Task: estimate the PBE result for Hg1 Th2 (I4/mcm, No. 140).
Answer: heat of formation -0.15 eV/atom

Task: estimate the a learned potential, on slabs that it relaxed and DFT didn't result for Nd1 Ni4 Sr3 (R-3m, No. 166).
Answer: mean surface energy γ of the equilibrium morphology (slabs relaxed by ML force field, not by DFT) 0.69 J/m², relative area of the predominant {hkl} family on the equilibrium crystal shape (ECS), from MLIP-optimized slabs without DFT reoptimization 42 %, Wulff shape flatness (MLIP-relaxed slabs, no DFT relaxation) 1.89, Wulff shape elongation (MLIP-relaxed slabs, no DFT relaxation) 1 and ECS sphericity from MLFF-relaxed slabs without DFT relaxation 0.88